HSE06 on r2SCAN geometries predicts that an O atom (bonded to 3 In and 1 Zn; 3.37 Å from the defect) at an O vacancy holding one H (charge -1; as H on metal; the missing O was bonded to 2 In and 1 Zn; nearest metals In at 1.6 Å, In at 1.8 Å, Zn at 2.2 Å, Zn at 2.6 Å and In at 3.4 Å) in amorphous InGaZnO4 of low density (5.24 g/cm³) (remark: such values missed their lab check; a learned potential made the glass; metals trap two of the electrons, and in HSE06 such forms are almost never as stable as charge +1; the sign means little, as η is near 1) has a nuclear quadrupole coupling constant C_Q of ¹⁷O of -3.68 MHz.